Computed values

Crystal; Functional; Remark; Result
Pmmn CrSBr(001) deposited on I-42d CdSnP2(110); r2SCAN+rVV10; -; "work per unit area to separate the interface into two free surfaces 0.19 J m-2; shortest interatomic distance across the interface 3.49 angstrom; interfacial dipole shift 0.10 eV"
Cu(001) on Ni2Si(210) (Co2Si structure); r2SCAN+rVV10; -; "reversible work per unit area to separate the interface into two free surfaces 3.38 J m-2; adhesion energy W_ad (capped at twice the metal's surface energy) 3.38 J m-2; wetting angle 48 deg; equilibrium interfacial distance d_0 1.60 angstrom"
Cr(110) on a Pd2Si(0001) substrate; r2SCAN+rVV10; -; "reversible work per unit area to separate the interface into two free surfaces 3.35 J m-2; adhesion energy W_ad (capped at twice the metal's surface energy) 3.35 J m-2; wetting angle 86 deg; equilibrium interfacial distance d_0 1.94 angstrom"
Fm-3m Yb(111) deposited on R-3m Bi2Te2Se(0001); r2SCAN+rVV10; this method failed a lab check: work of separation; work per unit area to separate the interface into two free surfaces 1.23 J m-2